Computed values

r2SCAN-D4//ωB97X-D3(BJ) gives Sn(CH3)4 + CH3CH2OH → Sn(CH3CH2O)(CH3)3 + CH4 (gas-phase protonolysis) (remark: the same calculation in ωB97M-V missed its lab check on activation energies) a 298 K activation enthalpy for the singlet channel measured from the separated-reactant asymptote of 109.8 kJ mol⁻¹.
PBE0-D3(BJ)//ωB97X-D3(BJ) gives SiHI2NH2 + NH3 → SiI2(NH2)2 + H2 (gas-phase protonolysis) (remark: the same calculation in ωB97M-V missed its lab check on activation energies) a 298 K activation enthalpy for the singlet channel measured from the separated-reactant asymptote of 109.6 kJ mol⁻¹.
ωB97M-V//ωB97X-D3(BJ) gives MoBr4 + H2O2 → Mo(OOH)Br3 + HBr (gas-phase protonolysis) (remark: this method missed its lab check on activation energies) an activation enthalpy ΔH‡ at 298 K for the triplet pathway from isolated reactants of 8.7 kJ mol⁻¹.
PBE0-D3(BJ)//ωB97X-D3(BJ) predicts that GeH2I2 + HI → GeHI3 + H2 (gas-phase protonolysis) (remark: the same calculation in ωB97M-V missed its lab check on activation energies) has a 298 K activation enthalpy for the singlet channel measured from the separated-reactant asymptote of 141.8 kJ mol⁻¹.
PW6B95-D3(BJ)//ωB97X-D3(BJ) predicts that the isolated-molecule (gas-phase) reaction V(N(CH3)2)4 + CH3OH → V(N(CH3)2)3(CH3O) + HN(CH3)2 (remark: the same calculation in ωB97M-V missed its lab check on activation energies) has a H(TS) − H(separated reactants) at 298 K on the doublet (S = 1/2) surface of 13.6 kJ mol⁻¹.
PW6B95-D3(BJ)//ωB97X-D3(BJ) predicts that the gas-phase ligand-exchange reaction HfHI3 + SiH4 → HfH2I2 + SiH3I (remark: not checked against measurements; the saddle lies below the separated products) has a 298 K activation enthalpy for the singlet channel measured from the separated-reactant asymptote of 72.0 kJ mol⁻¹.
ωB97M-V//ωB97X-D3(BJ) predicts that the gas-phase protolysis NiCp2 + HBr → NiCpBr + CpH (remark: this method missed its lab check on activation energies; part of the path wasn't followed, so the barrier may be higher) has an activation enthalpy ΔH‡ at 298 K for the triplet pathway from isolated reactants of 63.2 kJ mol⁻¹.
r2SCAN-D4//ωB97X-D3(BJ) predicts that the gas-phase abstraction Ti(CH3CH(CH3)O)4 + CH3 → Ti(CH3CH(CH2)O)(CH3CH(CH3)O)3 + CH4 (remark: the same calculation in ωB97M-V missed its lab check on activation energies) has a H(TS) − H(separated reactants) at 298 K on the doublet (S = 1/2) surface of 37.0 kJ mol⁻¹.
r2SCAN-D4//ωB97X-D3(BJ) gives the gas-phase ligand-exchange reaction SnH2Cl2 + BH3 → SnH3Cl + BH2Cl (remark: not checked against measurements) a 298 K activation enthalpy for the singlet channel measured from the separated-reactant asymptote of -14.6 kJ mol⁻¹.